First-principles data

r2SCAN+rVV10 gives 1T-niobium ditelluride (remark: the magnetic order is undecided) a maximum atomic magnetic moment μ_max of 0.21 μ_B, a spontaneous magnetization of 0.00 T, a magnitude of the spin polarization at the Fermi level of 0.00 % and an energy change from FM to the most stable non-FM ordering of -2 meV per magnetic atom.
DFT-r2SCAN predicts that Nb2Rh2B3 (space group P63/mmc) (remark: the magnetic order is undecided) has a maximum atomic magnetic moment μ_max of 0.14 μ_B, a spontaneous magnetization of 0.08 T, a magnitude of the spin polarization at the Fermi level of 35 % and an energy change from FM to the most stable non-FM ordering of 1 meV per magnetic atom.
r2SCAN+U predicts that Ta2MoO7 (space group C2/c, No. 15) (remark: the magnetic order is undecided) has a maximum atomic magnetic moment μ_max of 1.19 μ_B, a spontaneous magnetization of 0.20 T and an energy change from FM to the most stable non-FM ordering of 0.0 meV per magnetic atom.
DFT-r2SCAN gives Cr2GaGe (space group Pmm2, No. 25) a maximum atomic magnetic moment μ_max of 3.40 μ_B, a spontaneous magnetization of 0.01 T and a magnitude of the spin polarization at the Fermi level of 17 %.
DFT-r2SCAN gives Sc3CrC4 (space group Immm, No. 71) a maximum atomic magnetic moment μ_max of 2.26 μ_B, a spontaneous magnetization of 0.00 T, a magnitude of the spin polarization at the Fermi level of 0.00 % and an energy change from FM to the most stable non-FM ordering of -273 meV per magnetic atom.
DFT-r2SCAN predicts that Cs2NiO3 (space group Cmcm, No. 63) has a maximum atomic magnetic moment μ_max of 1.79 μ_B, a spontaneous magnetization of 0.00 T and an energy change from FM to the most stable non-FM ordering of -274 meV per magnetic atom.
r2SCAN+D4 gives TiHg2 (space group P6/mmm) a maximum atomic magnetic moment μ_max of 1.37 μ_B, a spontaneous magnetization of 0.00 T, a magnitude of the spin polarization at the Fermi level of 0.00 % and an energy change from FM to the most stable non-FM ordering of -15 meV per magnetic atom.
r2SCAN+rVV10 predicts that Ag(BF4)F (space group P4/n, No. 85) has a maximum atomic magnetic moment μ_max of 0.39 μ_B, a spontaneous magnetization of 0.00 T and an energy change from FM to the most stable non-FM ordering of -34 meV per magnetic atom.
r2SCAN+rVV10 predicts that TaO2(CO2)2 (space group C2/m, No. 12) has a maximum atomic magnetic moment μ_max of 0.42 μ_B, a spontaneous magnetization of 0.10 T and a magnitude of the spin polarization at the Fermi level of 100 %.
DFT-r2SCAN predicts that BiRuO4 (space group Fdd2) has a maximum atomic magnetic moment μ_max of 1.08 μ_B, a spontaneous magnetization of 0.00 T, a magnitude of the spin polarization at the Fermi level of 0.00 % and an energy change from FM to the most stable non-FM ordering of -131 meV per magnetic atom.
DFT-r2SCAN gives Cu2TiO4 (space group P2, No. 3) a maximum atomic magnetic moment μ_max of 0.60 μ_B, a spontaneous magnetization of 0.00 T and an energy change from FM to the most stable non-FM ordering of -54 meV per magnetic atom.
r2SCAN+U gives V6(PO4)4(OH)3F (space group P1, No. 1) a maximum atomic magnetic moment μ_max of 2.21 μ_B, a spontaneous magnetization of 0.00 T and an energy change from FM to the most stable non-FM ordering of -23 meV per magnetic atom.